With MS2, we obtain for the rock-salt MgS (001) surface (No. 225) (t<sub>film</sub> = 12.9 Å) an electron affinity of 2.4 eV.

With PBE+D3(BJ), we obtain for GaAl<sub>5</sub>In<sub>6</sub>S<sub>6</sub>Se<sub>6</sub> (No. 157) a hole mass (harmonic mean over directions) of 0.349 m_e and an energy of mixing from InGaSSe and InAlSSe in the P3m1 structure of 1.881 meV/atom.